First-principles data

WC predicts that Co2Pt8ZnCd (space group I4/mmm) has a N(E) within ~0.4 eV of EF of 0.853 states/eV per atom, a spin polarisation near the Fermi level of -27.38 % and a maximum atom-resolved spin moment of 2.013 μ_B.
PBEsol+DMFT gives LiMn3S4F2 (space group P-3m1) (+2% uniaxial deformation along [11-20]) a largest long-lived d-shell local moment in the paramagnetic state of 4.643 μ_B and an instantaneous d-shell moment (maximum over sites) of 4.680 μ_B.
MS0 predicts that NaGaPbO4 (space group I-4) has a ΔHf of -1.44 eV/atom.
optB88-vdW gives TiMnRhGe (space group F-43m) a ΔHf of -0.56 eV/atom.
PET-OMat-S (machine-learned potential) predicts that Nb3W2Mo (space group Amm2) (remark: without LO-TO splitting) has a highest Γ-point phonon frequency of 244 1/cm.
HSE12+SOC gives Ca6PtAg (space group Amm2) a volume per atom of 33.5 Å3/atom.
MS-B86bl gives MgY2 (space group P4/mmm) a ΔHf of -0.06 eV/atom.
MACE-MPA-0 (machine-learned potential) gives YCoGa2 (space group Cmcm) (remark: without LO-TO splitting) a highest Γ-point phonon frequency of 202 1/cm.